{"formula": "LiAgCuF6", "sg": "C2/c", "xc": "r2SCAN", "distance to the next valence band of its spin [eV]": 0.00}
{"formula": "YZrGa4", "sg": "Immm", "xc": "r2SCAN", "mean interband ε2 from 800 to 2500 nm": 21}
{"formula": "Hf2SiAs3", "sg": "P-4m2", "xc": "r2SCAN", "states at the Fermi level [per eV per atom]": 0.27}
{"formula": "RbIrS2", "sg": "R3m", "xc": "r2SCAN", "electron mass (in the ab plane) [m_e]": 0.39, "electron mass (along c) [m_e]": 0.81}
{"formula": "MgGa9Al2", "sg": "P6/mmm", "xc": "r2SCAN", "absorption of a small sphere in water (400 to 700 nm) [μm²/μm³]": 2.1, "absorption of a small sphere in water (700 to 1350 nm) [μm²/μm³]": 0.49}
{"formula": "NdZnIn", "sg": "P63/mmc", "xc": "r2SCAN", "states at the Fermi level [per eV per atom]": 0.47}
{"formula": "LiCdBO3", "sg": "P-6", "xc": "r2SCAN", "bulk modulus [GPa]": 97}
{"formula": "Zr2TiNi2Pd2As4", "sg": "Pm", "xc": "r2SCAN", "field gradient Vzz (Ti) [×10²¹ V/m²]": 3.27, "field gradient's asymmetry (Ti)": 0.72, "quadrupole coupling size (Ti) [MHz]": 19.5, "highest NQR line (Ti) [MHz]": 3.96}
{"formula": "L13 Pt3Cu", "xc": "r2SCAN", "resistivity times mean free path along worst axis [×10⁻¹⁶ Ω m²]": 7.41}
{"formula": "SnGeO4", "sg": "I41md", "xc": "r2SCAN", "field gradient Vzz (Sn) [×10²¹ V/m²]": 8.27, "field gradient's asymmetry (Sn)": 0.42, "field gradient Vzz (Ge) [×10²¹ V/m²]": 6.80, "field gradient's asymmetry (Ge)": 0.39, "quadrupole coupling size (Ge) [MHz]": 32.2, "highest NQR line (Ge) [MHz]": 5.31}
{"formula": "Ca3Au4Ga4", "sg": "Immm", "xc": "r2SCAN", "states at the Fermi level [per eV per atom]": 0.42}
{"formula": "C12H16N2O4S2", "sg": "P21", "xc": "r2SCAN+rVV10", "electron density of states mass [m_e]": 9.1, "effective density of conduction states at 300 K [per cm³]": 6.8e+20, "distance to the next conduction band [eV]": 0.02, "hole mass [m_e]": 45, "hole density of states mass [m_e]": 20, "effective density of valence states at 300 K [per cm³]": 2.3e+21}